PBEsol on HSE06 geometries gives a carbon-vacancy complex (V<sub>Ge</sub>–C<sub>Ge</sub>) in Ge (germanium) (at the measured lattice, charge -2, spin 1, about Cs symmetry, nucleus: Ge with 1 C at 1.99 Å and 3 Ge at 2.48 to 2.51 Å, 1.99 Å from the atom with the most spin, mean of 3 alike) a net spin on the atom (in its Voronoi cell) of 0.004 electrons. DD-PBE0 on HSE06 geometries gives a carbon–bismuth defect pair (C<sub>Si</sub>–Bi<sub>Si</sub>) in Si (silicon) (charge 0, spin 1/2, about C3v symmetry, nucleus: Bi with 1 C at 2.60 Å and 3 Si at 2.65 Å, part of the defect, 2.6 Å from the atom with the most spin) a net spin on the atom (in its Voronoi cell) of 0.080 electrons.